Q: What does DFT (PBEsol) give for Ir2Cu (I4/mcm)?
A: The mass per unit volume is 18.42 g cm⁻³, the average nearest-neighbour interatomic distance is 2.391 Å, the a is 6.113 Å, the length of lattice vector c is 4.324 Å and the average nearest-neighbor distance at the 5-coordinate Ir site is 2.566 Å.